First-principles data

[r2SCAN meta-GGA] RuMnNbTi (#216), (110) face, 6.5 Å film (remark: doubtful): γ_surf = 2.4 J/m2